First-principles data

With r2SCAN+rVV10, we obtain for CrHfN2 (I41/amd) a formation energy of -1.4 eV/atom. With HSE06 hybrid DFT, we obtain for Mg2PdAl (P63/mmc) a formation energy of -0.6 eV/atom. With PET-OMAD-S (machine-learned potential), we obtain for Hf2Rh3 (I4/mmm) a formation energy of -0.8 eV/atom. With SCAN+rVV10, we obtain for Cs2Zn2AsP (P-6m2) (superlattice, 1/1 stacking) a formation energy of -0.5 eV/atom. With r2SCAN meta-GGA, we obtain for CrFeCoRu (I-4m2) (superlattice, 3/3 stacking) (remark: doubtful) a formation energy of 0.1 eV/atom. Calculations on Rb2SrCaP2 (P-4m2) with r2SCAN meta-GGA yield a formation energy of -0.9 eV/atom. Calculations on Mo3W3Si2 (R-3) (superlattice, 2/2 stacking) with HSE06 hybrid DFT yield a formation energy of -0.2 eV/atom. With DFT (PBEsol), we obtain for ScAgCuGa (F-43m) a formation energy of -0.3 eV/atom. Calculations on V2FeRu (P4/mmm) (superlattice, 1/1 stacking) with r2SCAN meta-GGA (remark: doubtful: it includes the strain energy of another functional's geometry) yield a formation energy of -0.2 eV/atom. Calculations on PdPtB (Pmn21) (superlattice, 1/1 stacking) with mBEEF yield a formation energy of -0.3 eV/atom. Calculations on YNi (P63/mmc) with r2SCAN+rVV10 yield a formation energy of -0.3 eV/atom. Calculations on NiPt2Zn (P4/mmm) with rSCAN (remark: doubtful: it includes the strain energy of another functional's geometry) yield a formation energy of -0.3 eV/atom. With r2SCAN meta-GGA, we obtain for BaCoRhAsP (C222) (superlattice, 2/2 stacking) a formation energy of -0.9 eV/atom. With r2SCAN meta-GGA, we obtain for RhCu3 (I4/mmm) (remark: doubtful: it includes the strain energy of another functional's geometry) a formation energy of 0.0 eV/atom. Calculations on ZrVTe4 (P-3m1) (superlattice, 1/1 stacking) with rev-vdW-DF2 yield a formation energy of -0.6 eV/atom. With PET-OMat-S (machine-learned potential), we obtain for Hf2Ta2InGa (P2/c) (superlattice, 2/2 stacking) a formation energy of -0.1 eV/atom.